GGA-PBE predicts that an atomically thin sheet of NbWMoS6 has a mean distance to the nearest neighbour of 2.424 Å, a height between the outermost atoms of 3.138 Å, a lattice constant a of 3.250 Å, a lattice constant b of 16.92 Å and a mean distance from the Mo site to its 6 nearest neighbours of 2.422 Å.
GGA-PBE predicts that Hf3CrC2N2 (space group P4mm, tetragonal) (+0.5% biaxial strain in the (001) plane) has a net magnetic moment of 0.4 μB per atom.